{"compound": "MgO", "space_group": "Fm-3m", "system": "Sc on Mg's site next to a vacancy of Mg, in its lowest form at each charge", "method": "HSE06", "remark": "the supercell may bias an open shell's anisotropy; not checked against measurements", "change in defect formation energy at -1.5% volumetric strain under hydrostatic deformation, charge state 0 [meV]": 76, "change in defect formation energy at +1.5% volumetric strain under hydrostatic deformation, charge state 0 [meV]": -78, "change in defect formation energy at -2% biaxial strain in the (001) plane, most favorable orientation, charge state 0 [meV]": 90, "change in defect formation energy at +2% biaxial strain in the (001) plane, most favorable orientation, charge state 0 [meV]": -190, "change in defect formation energy at -1% strain under uniaxial stress along [110] for charge state 0, most favorable orientation [meV]": 18, "change in defect formation energy at +1% strain under uniaxial stress along [110] for charge state 0, most favorable orientation [meV]": -47}
{"compound": "rhombohedral Sb2Te3", "system": "Li interstitial (Li_{i})", "method": "HSE06 + a hydrogenic model with r2SCAN's band mass", "remark": "an unsure finite-size correction; a lower state may be missing; spin-orbit coupling matters here, and is left out; this method missed its lab check", "(+1/0) thermodynamic transition level above the valence band edge [eV]": 0.47, "(+1/0) thermodynamic transition level below the conduction band edge [eV]": 0.00}